{"formula": "cubic scandium oxide", "case": "N replacing O adjacent to Mg replacing Sc (N_O–Mg_Sc), in its lowest form at each charge", "xc": "r²SCAN", "remark": "the supercell may bias an open shell's anisotropy; not checked against measurements", "P_min (q = +3, E_F at VBM), lowest principal value of the elastic dipole tensor P_ij (P > 0 for expansion) [eV]": 5.9, "intermediate principal value of the elastic dipole tensor (positive = expansive) for charge state +3, Fermi level at the VBM [eV]": 8.6, "largest principal value of the elastic dipole tensor in charge state +3 with the Fermi level at the VBM (positive for lattice expansion) [eV]": 12.4}
{"formula": "wurtzite zinc oxide", "case": "Se replacing O (Se_O), in its lowest form at each charge", "xc": "HSE", "remark": "not checked against measurements", "P_min (q = +2, E_F at VBM), lowest principal value of the elastic dipole tensor P_ij (P > 0 for expansion) [eV]": 12.7, "intermediate principal value of the elastic dipole tensor (positive = expansive) for charge state +2, Fermi level at the VBM [eV]": 23.2, "largest principal value of the elastic dipole tensor in charge state +2 with the Fermi level at the VBM (positive for lattice expansion) [eV]": 25.4}
{"formula": "theta-alumina", "case": "Mg replacing Al adjacent to Hf replacing Al (Mg_Al–Hf_Al), in its lowest form at each charge", "xc": "DD-r²SCAN", "remark": "the supercell may bias an open shell's anisotropy; not checked against measurements", "P_min (q = +1, E_F at VBM), lowest principal value of the elastic dipole tensor P_ij (P > 0 for expansion) [eV]": 18.7, "intermediate principal value of the elastic dipole tensor (positive = expansive) for charge state +1, Fermi level at the VBM [eV]": 24.8, "largest principal value of the elastic dipole tensor in charge state +1 with the Fermi level at the VBM (positive for lattice expansion) [eV]": 27.3}
{"formula": "HfO2", "sg": "Pca21", "case": "Ti on Hf's site next to interstitial H, in its lowest form at each charge", "xc": "DD-r²SCAN", "remark": "the supercell may bias an open shell's anisotropy; not checked against measurements", "P_min (q = -2, E_F at VBM), lowest principal value of the elastic dipole tensor P_ij (P > 0 for expansion) [eV]": -2.5, "intermediate principal value of the elastic dipole tensor (positive = expansive) for charge state -2, Fermi level at the VBM [eV]": 7.0, "largest principal value of the elastic dipole tensor in charge state -2 with the Fermi level at the VBM (positive for lattice expansion) [eV]": 10.4}
{"formula": "4H-silicon carbide", "case": "F in an interstitial position adjacent to Sc replacing Si (Fᵢ–Sc_Si), in its lowest form at each charge", "xc": "r²SCAN", "remark": "not checked against measurements", "algebraically smallest eigenvalue of P_ij, the elastic dipole tensor, in the 0 charge state (positive if the crystal expands) [eV]": 24.4, "middle principal value of the elastic dipole tensor P_ij at q = 0 (positive = expands the crystal) [eV]": 24.6, "elastic dipole tensor, max. principal value (q = 0, > 0 for expansion) [eV]": 35.3}
{"formula": "zinc blende gallium phosphide", "sg": "F4̄3m", "case": "Te replacing P adjacent to Si replacing Ga (Te_P–Si_Ga), in its lowest form at each charge", "xc": "HSE", "remark": "the pair may not be bound; not checked against measurements", "P_min (q = +2, E_F at VBM), lowest principal value of the elastic dipole tensor P_ij (P > 0 for expansion) [eV]": 7.6, "intermediate principal value of the elastic dipole tensor (positive = expansive) for charge state +2, Fermi level at the VBM [eV]": 7.6, "largest principal value of the elastic dipole tensor in charge state +2 with the Fermi level at the VBM (positive for lattice expansion) [eV]": 8.8}
{"formula": "ordered Hf₀.₅Zr₀.₅O₂", "sg": "Pc", "case": "Sc replacing Hf adjacent to Mg replacing Hf (Sc_Hf–Mg_Hf), an ordered alloy, in its lowest form at each charge", "xc": "r²SCAN", "remark": "the pair may not be bound; not checked against measurements", "P_min (q = -3, E_F at VBM), lowest principal value of the elastic dipole tensor P_ij (P > 0 for expansion) [eV]": -0.3, "intermediate principal value of the elastic dipole tensor (positive = expansive) for charge state -3, Fermi level at the VBM [eV]": 8.9, "largest principal value of the elastic dipole tensor in charge state -3 with the Fermi level at the VBM (positive for lattice expansion) [eV]": 10.0}
{"formula": "zircon-type ZrSiO₄", "case": "O vacancy adjacent to F replacing O (V_O–F_O), in the lowest form on its migration path", "xc": "GGA-PBEsol", "remark": "a rival form or path lies close; not checked against measurements", "P_min (q = +1, E_F at VBM), lowest principal value of the elastic dipole tensor P_ij (P > 0 for expansion) [eV]": -8.0, "intermediate principal value of the elastic dipole tensor (positive = expansive) for charge state +1, Fermi level at the VBM [eV]": -3.6, "largest principal value of the elastic dipole tensor in charge state +1 with the Fermi level at the VBM (positive for lattice expansion) [eV]": -0.8}
{"formula": "wurtzite aluminum nitride", "sg": "P6₃mc", "case": "S replacing N adjacent to Ge replacing Al (S_N–Ge_Al), in its lowest form at each charge", "xc": "DD-r²SCAN", "remark": "not checked against measurements", "algebraically smallest eigenvalue of P_ij, the elastic dipole tensor, in the 0 charge state (positive if the crystal expands) [eV]": 21.6, "middle principal value of the elastic dipole tensor P_ij at q = 0 (positive = expands the crystal) [eV]": 21.9, "elastic dipole tensor, max. principal value (q = 0, > 0 for expansion) [eV]": 27.0}
{"formula": "baddeleyite (zirconia)", "case": "O vacancy adjacent to La replacing Zr (V_O–La_Zr), in its lowest form at each charge", "xc": "DD-r²SCAN", "remark": "not checked against measurements", "P_min (q = -1, E_F at VBM), lowest principal value of the elastic dipole tensor P_ij (P > 0 for expansion) [eV]": 5.1, "intermediate principal value of the elastic dipole tensor (positive = expansive) for charge state -1, Fermi level at the VBM [eV]": 14.3, "largest principal value of the elastic dipole tensor in charge state -1 with the Fermi level at the VBM (positive for lattice expansion) [eV]": 20.7}
{"formula": "HfSiO4", "sg": "I41/amd", "case": "interstitial As, in the lowest form on its migration path", "xc": "r²SCAN", "remark": "a rival form or path lies close; not checked against measurements", "P_min (q = +3, E_F at VBM), lowest principal value of the elastic dipole tensor P_ij (P > 0 for expansion) [eV]": 13.3, "intermediate principal value of the elastic dipole tensor (positive = expansive) for charge state +3, Fermi level at the VBM [eV]": 26.0, "largest principal value of the elastic dipole tensor in charge state +3 with the Fermi level at the VBM (positive for lattice expansion) [eV]": 32.5}
{"formula": "zinc blende boron nitride", "case": "Si replacing B adjacent to S replacing N (Si_B–S_N), in its lowest form at each charge", "xc": "HSE", "remark": "the pair may not be bound; not checked against measurements", "P_min (q = +2, E_F at VBM), lowest principal value of the elastic dipole tensor P_ij (P > 0 for expansion) [eV]": 38.7, "intermediate principal value of the elastic dipole tensor (positive = expansive) for charge state +2, Fermi level at the VBM [eV]": 43.5, "largest principal value of the elastic dipole tensor in charge state +2 with the Fermi level at the VBM (positive for lattice expansion) [eV]": 43.5}